Simulation summary

formula, symmetry, system, functional, remark, result
MoSi₄Ti, C2/m, "(100) face, 13.5 Å film", rev-vdW-DF2, -, density of states within about 0.2 eV of the Fermi level 0.535 states/eV per atom
I₄InRb₂Tl, P2/m, "point defect Br_I (next to 2 In, 3 Rb and 1 Tl), 1 in 16", r2SCAN+rVV10, doubtful: it includes the strain energy of another functional's geometry, substitution energy -0.34 eV
Al₆Ni, R3̄, -, MS2, -, density of states within about 0.4 eV of the Fermi level 0.381 states/eV per atom
Ge₄SSe₂Te, -, "point defect Sb_Se (site 1 of 2) in a sheet, 1 in 8", r2SCAN, doubtful: it relaxed to a cell whose proportions differ from the given one's by over 8%, work function 4.53 eV